When orthorhombic Y3CmV4O16 [C222] is calculated with DFT-r2SCAN, the nearest-neighbour V–O distance is 1.71 Å, the nearest-neighbour Y–O distance is 2.29 Å and the dNN(Cm–O) is 2.37 Å.
When monoclinic C7H2F4N2O [P2_1/c] is calculated with r2SCAN+rVV10, the nearest-neighbour H–N distance is 1.03 Å, the nearest-neighbour C–O distance is 1.25 Å, the nearest-neighbour C–F distance is 1.33 Å and the distance between nearest carbon atoms is 1.38 Å.
We ran r2SCAN+rVV10 on tetragonal InCs4SbBr12 [P4/mmm] and found that its nearest-neighbour Sb–Br distance is 2.58 Å, its nearest-neighbour In–Br distance is 2.68 Å and its nearest-neighbour Cs–Br distance is 3.67 Å.
We ran r2SCAN+U on rhombohedral AmMn3Ba4O12 [R-3m] and found that its nearest-neighbour Mn–O distance is 1.87 Å, its nearest-neighbour Am–O distance is 2.18 Å and its nearest-neighbour Ba–O distance is 2.83 Å.
When monoclinic Hg4SiSe6 [Cc] is calculated with r2SCAN+rVV10, the nearest-neighbour Si–Se distance is 2.25 Å and the nearest-neighbour Hg–Se distance is 2.60 Å.
We ran DFT-r2SCAN on trigonal Pt2RuSc3 [P-3m1] and found that its nearest-neighbour Sc–Pt distance is 2.76 Å and its nearest-neighbour Sc–Ru distance is 2.81 Å.
We ran r2SCAN+U on monoclinic PuTl2LiBr6 [P2_1/c] and found that its nearest-neighbour Li–Br distance is 2.74 Å, its nearest-neighbour Pu–Br distance is 2.87 Å and its nearest-neighbour Tl–Br distance is 3.33 Å.
When orthorhombic NiCoB2 [Amm2] is calculated with DFT-r2SCAN, the distance between nearest boron atoms is 1.80 Å, the nearest-neighbour Ni–B distance is 2.05 Å and the nearest-neighbour Co–B distance is 2.08 Å.